First-principles data

Crystal	System	Functional	Remark	Segregation energy from an interstitial site in bulk Rh (negative if bound) (most stable site) [eV]
N at the Σ7 (321)[-111] symmetric tilt grain boundary in fcc Rh	one solute atom per 0.81 nm²	DFT-PBEsol	the same calculation in r2SCAN missed its lab check	-0.92